According to r2SCAN, an Asᵢ center in sinoite (disilicon dinitride oxide) (remark: the spin is unsure; a lower state may be missing) has an As site-projected magnetic moment inside the PAW augmentation sphere, defect charge +2 of 0.44 μ_B and an As site-projected magnetic moment inside the PAW augmentation sphere, defect charge 0 of 0.41 μ_B.

According to r2SCAN, an As_{O} center in magnesium aluminum oxide spinel (remark: the spin is unsure) has an As site-projected magnetic moment inside the PAW augmentation sphere, defect charge 0 of 0.36 μ_B.